DFT results

Formula & Symmetry & Case & Functional & Remark & Result & experiment \\
\hline
ordered LaTa0.5Nb0.5O4 & P2, no. 3 & - & GGA-PBEsol & - & mean electronic relative permittivity 4.888; long-wavelength refractive index (mean over directions) 2.211 & - \\
Ni5Pt(110) slab & Pmmm, no. 47 & 4.2 Å thin film & GGA-PBE & - & surface energy 1.76 J/m2 & - \\
ZrSSe & R3m, no. 160 & - & PBE+D3(BJ) & - & volume 22.9 Å³/atom & - \\
Al3Ti4Si4Ge & C2, no. 5 & - & GGA-PBE & - & volume 15.3 Å³/atom & - \\
WZ aluminium arsenide(10-10) slab & - & 13.9 Å thin film & LAK & - & ionization energy 5.63 eV & AlAs (F-43m): ionisation energy = 6 eV \\
güggenite (Cu2MgO3) & - & (100) surface plane, 8.1 Å thin film & GGA-PBE & - & net moment 0.00 μB/atom & - \\
pyrochlore indium digermanate & - & Mg incorporated on the In sublattice (Mg_In), substitution level 1/8 & GGA-PBE & - & lattice constant a 9.855 Å; mean distance from the doped site to its 2 nearest neighbours 2.077 Å; change in volume per atom -0.508 % & - \\
ordered Ta0.5Nb3.5CN & Pm, no. 6 & - & GGA-PBEsol & - & volume 13.6 Å³/atom & - \\
ordered Ti0.5Zr0.5N(110) slab & P4/mmm, no. 123 & 8.8 Å thin film & r²SCAN+SOC & doubtful: it includes the strain energy of another functional's geometry & surface energy 1.45 J/m2 & - \\
LiZnP & F-43m & (110) surface, 14.2 Å film & PBE+D3(BJ) & - & ionization energy 4.12 eV & - \\
ordered W0.5Mo0.5SSe & P-6m2, no. 187 & Re incorporated on the Mo sublattice (Re_Mo), substitution level 1/4 & GGA-PBE & doubtful: it includes the strain energy of another functional's geometry & substitution energy 1.70 eV & - \\
NbTa2C3 & P-3m1, no. 164 & - & PET-OMAD-S (machine-learned potential) & - & lowest optical phonon at the zone centre (negative if imaginary) 87.52 cm⁻¹ & - \\